First-principles data

formula	system	method	remark	initial-state O 1s binding-energy shift (relative to its element's mean in the defect-free film) [eV]	initial-state O 1s binding-energy shift (relative to the same atom without the defect) [eV]
melt-quenched amorphous InGaZnO<sub>4</sub> (quench rate 3 K/ps)	O atom (bonded to 2 Ga and 1 Zn; to 3 Ga and 1 Zn without the defect; 3.03 Å from the defect) at an O vacancy holding one H (charge +1; as H on metal; the missing O was bonded to 2 In and 1 Ga; nearest metals Ga at 1.9 Å, In at 2.0 Å, In at 2.4 Å, Ga at 3.3 Å and Zn at 3.4 Å)	r2SCAN	not checked against measurements; a learned potential made the glass; without the cell's charged background, about 0.2 eV higher per unit of positive charge; with the core hole its sign may differ	0.61	0.05
amorphous In-Ga oxide (In:Ga = 1:1)	O atom (bonded to 3 In; 3.18 Å from the defect) at an O vacancy (charge +2; the missing O was bonded to 2 In and 1 Ga; nearest metals In at 2.1 Å, In at 2.4 Å, Ga at 2.6 Å, Ga at 3.6 Å and In at 3.7 Å)	r2SCAN	not checked against measurements; a learned potential made the glass; includes a lasting rearrangement of the glass; without the cell's charged background, about 0.2 eV higher per unit of positive charge; with the core hole its sign may differ	-0.45	0.02
amorphous InGaZnO_x (In/Ga/Zn molar ratio 2/3/1)	O atom (bonded to 1 In and 2 Ga; 2.95 Å from the defect) at an O vacancy holding one H (charge -1; as H on metal; the missing O was bonded to 1 In, 2 Ga and 1 Zn; nearest metals Zn at 1.5 Å, Ga at 1.8 Å, Ga at 2.1 Å, Zn at 2.6 Å and In at 3.6 Å)	r2SCAN	not checked against measurements; a learned potential made the glass; metals trap two of the electrons, and in HSE06 such forms are almost never as stable as charge +1; without the cell's charged background, about 0.2 eV higher per unit of positive charge; with the core hole its sign may differ	-0.06	-0.02
amorphous InGaZnO_x (In/Ga/Zn molar ratio 3/1/2)	O atom (bonded to 1 In, 1 Ga and 2 Zn; 3.60 Å from the defect) at an O vacancy (charge 0; the missing O was bonded to 1 In, 2 Ga and 1 Zn; nearest metals In at 1.7 Å, Ga at 2.0 Å, Zn at 2.1 Å, Ga at 2.2 Å and In at 3.7 Å)	r2SCAN	not checked against measurements; a learned potential made the glass; it may ionize in a larger cell; with the core hole its sign may differ	-0.31	-0.20
amorphous InGaZnO_x (In/Ga/Zn molar ratio 4/2/3)	O atom (neighbours Zn at 2.00 Å (which has 5 O), In at 2.10 Å (4 O), In at 2.30 Å (5 O), In at 2.31 Å (5 O); 2.6 Å from the defect) at an O vacancy (charge 0; the missing O was bonded to 1 In, 1 Ga and 1 Zn; nearest metals Ga at 1.6 Å, Zn at 1.7 Å, In at 2.3 Å, In at 3.0 Å and Zn at 3.1 Å)	r2SCAN	not checked against measurements; a learned potential made the glass; with the core hole its sign may differ	0.46	0.31
amorphous In-Ga-Zn oxide (In:Ga:Zn = 1:3:2)	O atom (bonded to 2 In and 1 Ga; 3.47 Å from the defect) at interstitial H (charge +1; as a hydroxyl; nearest metals Ga at 2.4 Å, Ga at 2.5 Å, Ga at 2.5 Å, Ga at 2.7 Å and In at 3.2 Å)	r2SCAN	not checked against measurements; a learned potential made the glass; without the cell's charged background, about 0.2 eV higher per unit of positive charge; with the core hole its sign may differ	-0.46	0.18
amorphous Ga2O3	O atom (bonded to 4 Ga; 3.00 Å from the defect) at an O vacancy holding two H (charge 0; as two H on metals; the missing O was bonded to 3 Ga; nearest metals Ga at 1.7 Å, Ga at 1.9 Å, Ga at 2.1 Å, Ga at 2.9 Å and Ga at 3.2 Å)	r2SCAN	not checked against measurements; a learned potential made the glass; with the core hole its sign may differ	0.30	0.01
amorphous InGaZnO_x (In/Ga/Zn molar ratio 10/1/1)	O atom (bonded to 3 In; 3.19 Å from the defect) at interstitial H (charge +1; as a hydroxyl; nearest metals In at 2.6 Å, In at 2.6 Å, In at 3.0 Å, In at 3.1 Å and In at 3.2 Å)	r2SCAN	not checked against measurements; a learned potential made the glass; includes a lasting rearrangement of the glass; without the cell's charged background, about 0.2 eV higher per unit of positive charge; with the core hole its sign may differ	-0.39	-0.15
amorphous Ga-Zn mixed oxide with a molar Ga-to-Zn ratio of 1:1	O atom (bonded to 2 Ga and 1 Zn; 3.82 Å from the defect) at interstitial H (charge +1; as a hydroxyl; nearest metals Zn at 2.3 Å, Zn at 2.4 Å, Zn at 2.5 Å, Zn at 2.8 Å and Zn at 3.2 Å)	r2SCAN	not checked against measurements; a learned potential made the glass; without the cell's charged background, about 0.2 eV higher per unit of positive charge; with the core hole its sign may differ	-0.19	0.31
amorphous InGaZnO_x (In/Ga/Zn molar ratio 2/2/1)	O atom (bonded to 4 In; 2.63 Å from the defect) at interstitial H (charge +1; as a hydroxyl; nearest metals In at 2.5 Å, In at 2.7 Å, In at 2.7 Å, In at 2.7 Å and Zn at 2.7 Å)	r2SCAN	not checked against measurements; a learned potential made the glass; includes a lasting rearrangement of the glass; without the cell's charged background, about 0.2 eV higher per unit of positive charge; with the core hole its sign may differ	0.46	0.17
amorphous InGaZnO_x (In/Ga/Zn molar ratio 1/2/1)	O atom (bonded to 2 In and 1 Ga; to 1 In, 1 Ga and 1 Zn without the defect; 2.78 Å from the defect) at interstitial H (charge +1; as a hydroxyl; nearest metals Ga at 2.5 Å, Ga at 2.5 Å, In at 2.6 Å, Ga at 2.9 Å and Ga at 3.3 Å)	r2SCAN	not checked against measurements; a learned potential made the glass; without the cell's charged background, about 0.2 eV higher per unit of positive charge; with the core hole its sign may differ	-0.68	-0.04
amorphous InGaZnO_x (In/Ga/Zn molar ratio 5/1/6)	O atom (bonded to 1 In, 1 Ga and 2 Zn; 2.81 Å from the defect) at interstitial H (charge -1; as H on metal; nearest metals Zn at 1.6 Å, Zn at 1.7 Å, In at 2.7 Å, In at 3.4 Å and Ga at 3.6 Å)	r2SCAN	not checked against measurements; a learned potential made the glass; usually not the lowest form at this charge; includes a lasting rearrangement of the glass; without the cell's charged background, about 0.2 eV higher per unit of positive charge; with the core hole its sign may differ	-0.02	-0.21
amorphous In-Ga-Zn oxide (In:Ga:Zn = 2:1:2)	O atom (bonded to 2 In, 1 Ga and 1 Zn; 3.92 Å from the defect) at interstitial H (charge -1; as a hydroxyl; nearest metals Zn at 2.3 Å, In at 2.5 Å, Zn at 2.5 Å, In at 2.6 Å and Ga at 2.7 Å)	r2SCAN	not checked against measurements; a learned potential made the glass; it may ionize in a larger cell; metals trap two of the electrons, and in HSE06 such forms are almost never as stable as charge +1; includes a lasting rearrangement of the glass; without the cell's charged background, about 0.2 eV higher per unit of positive charge; with the core hole its sign may differ	-0.18	-0.11
amorphous InGaZnO_x (In/Ga/Zn molar ratio 2/1/1)	O atom (neighbours Zn at 1.87 Å (which has 4 O), Ga at 1.95 Å (5 O), Zn at 2.07 Å (4 O), In at 2.28 Å (5 O); 2.17 Å from the defect) at an O vacancy (charge +2; the missing O was bonded to 1 In, 1 Ga and 2 Zn; nearest metals Zn at 1.9 Å, Ga at 2.0 Å, In at 2.0 Å, Zn at 2.7 Å and Zn at 3.7 Å)	r2SCAN	not checked against measurements; a learned potential made the glass; includes a lasting rearrangement of the glass; without the cell's charged background, about 0.2 eV higher per unit of positive charge; with the core hole its sign may differ	0.37	1.27
amorphous InGaZnO_x (In/Ga/Zn molar ratio 1/4/1)	O atom (neighbours Ga at 1.87 Å (which has 4 O), Ga at 1.92 Å (4 O), Ga at 2.12 Å (5 O); 3.95 Å from the defect) at an O vacancy (charge +2; the missing O was bonded to 1 In and 2 Ga; nearest metals Ga at 2.4 Å, In at 2.5 Å, Ga at 2.9 Å, Ga at 2.9 Å and Ga at 3.3 Å)	r2SCAN	not checked against measurements; a learned potential made the glass; without the cell's charged background, about 0.2 eV higher per unit of positive charge; with the core hole its sign may differ	0.37	0.91